Computed values

S_Si at the Σ11 (113)[1-10] symmetric tilt grain boundary in CaF2-type NiSi2, substituting for Si 1.3 Å from the boundary plane, one solute atom per 0.72 nm²; r2SCAN (remark: not checked against measurements); segregation energy from substitutional solution in the NiSi2 bulk (negative when the solute is bound): -0.32 eV